GGA-PBEsol run on zirconium cobalt hydride (ZrCoH3) (Cmcm, no. 63), (100) facet, 3.5-Å-thick slab finished: N(E) within ~0.2 eV of E_F = 0.415 states/eV per atom, near-E_F spin polarization = -20.99 %, largest local magnetic moment (spin contribution) = 0.895 μ_B
DFT-LDA run on CuSnO2 (P4mm, no. 99) finished: N(E) within ~0.2 eV of E_F = 0.450 states/eV per atom, Fermi velocity averaged over the Fermi surface = 3.426 10⁵ m/s
GGA-PBEsol run on Nb2CN (P3m1, no. 156) finished: N(E) within ~0.2 eV of E_F = 0.698 states/eV per atom, Fermi velocity averaged over the Fermi surface = 3.666 10⁵ m/s
GGA-PBEsol run on PtPb4 (P4/nbm) finished: N(E) within ~0.2 eV of E_F = 0.548 states/eV per atom
GGA-PBE run on ScAl2P3 (P-6m2) finished: N(E) within ~0.2 eV of E_F = 0.184 states/eV per atom
DFT-LDA run on NiAgCu2(10-10) slab (P-3m1, no. 164), 4.6-Å-thick slab finished: N(E) within ~0.2 eV of E_F = 0.705 states/eV per atom
GGA-PBEsol run on Ir4ZnAlB4 (C2/m), (110) surface, 5.7 Å film finished: N(E) within ~0.2 eV of E_F = 0.608 states/eV per atom
GGA-PBE run on ordered NiGe0.5Si0.5(100) slab (P2_1, no. 4), 14.0-Å-thick slab finished: N(E) within ~0.2 eV of E_F = 0.423 states/eV per atom
r²SCAN run on 1T-niobium diselenide, 2D slab, 2-layer finished: N(E) within ~0.2 eV of E_F = 0.552 states/eV per atom
GGA-PBE run on iron monoantimonide (FeSb) (P6_3/mmc, no. 194) finished: N(E) within ~0.2 eV of E_F = 1.030 states/eV per atom, Fermi velocity averaged over the Fermi surface = 2.755 10⁵ m/s, near-E_F spin polarization = -48.61 %, largest local magnetic moment (spin contribution) = 1.595 μ_B
GGA-PBE run on InAlNSb(11-20) slab (R3m, no. 160), 5.9-Å-thick slab (remark: doubtful) finished: N(E) within ~0.2 eV of E_F = 0.158 states/eV per atom
GGA-PBE run on IrNiSi2 (Pmn2_1, no. 31) finished: N(E) within ~0.2 eV of E_F = 0.181 states/eV per atom
GGA-PBE run on Si4C3Ge(010) slab (Cm, no. 8), 4.8-Å-thick slab finished: N(E) within ~0.2 eV of E_F = 0.307 states/eV per atom
GGA-PBE run on monoclinic cobalt monogermanide(100) slab, 17.4-Å-thick slab finished: N(E) within ~0.2 eV of E_F = 0.698 states/eV per atom
GGA-PBE run on TiTaCN(11-20) slab (R3m, no. 160), 9.2-Å-thick slab finished: N(E) within ~0.2 eV of E_F = 0.339 states/eV per atom
GGA-PBEsol run on ordered In0.5Al0.5As0.5Sb0.5(11-20) slab (R3m, no. 160), 5.8-Å-thick slab (remark: doubtful: the cell's symmetry or starting geometry may have kept it from a lower structure) finished: N(E) within ~0.2 eV of E_F = 0.370 states/eV per atom
GGA-PBEsol run on ordered PdSn0.5Ge0.5(100) slab (Pmn2_1, no. 31), 7.1-Å-thick slab (remark: doubtful) finished: N(E) within ~0.2 eV of E_F = 0.424 states/eV per atom
GGA-PBE run on RuIr(10-10) slab (P-3m1, no. 164), 7.0-Å-thick slab finished: N(E) within ~0.2 eV of E_F = 1.214 states/eV per atom
r²SCAN run on PdNiGe (Amm2, no. 38) finished: N(E) within ~0.2 eV of E_F = 0.265 states/eV per atom
GGA-PBEsol run on vanadium carbide (VC), thin (001)-oriented layer, ~8 Å thick, outermost V replaced by Zr finished: N(E) within ~0.2 eV of E_F = 0.480 states/eV per atom
GGA-PBEsol run on TiMoN (I41md), (110) surface, 4.4 Å film finished: N(E) within ~0.2 eV of E_F = 1.027 states/eV per atom
DFT-LDA run on vanadium(III) chloride (VCl3) (R-3, no. 148), 2D slab, 2-layer finished: N(E) within ~0.2 eV of E_F = 0.998 states/eV per atom, near-E_F spin polarization = 100 %, largest local magnetic moment (spin contribution) = 1.779 μ_B
GGA-PBE run on HfTiSe2Te2 (P2/m), sheet, 1 layer (remark: doubtful: the k-mesh, or the interpolation on it, may be too coarse) finished: N(E) within ~0.2 eV of E_F = 0.250 states/eV per atom
BLYP run on Ti2SiGe (Pmn21), (100) surface, 3.7 Å film finished: N(E) within ~0.2 eV of E_F = 1.134 states/eV per atom